{"compound": "ScZrBi", "space_group": "I4/mmm", "method": "r2SCAN+rVV10", "bulk modulus B0 [GPa]": 82}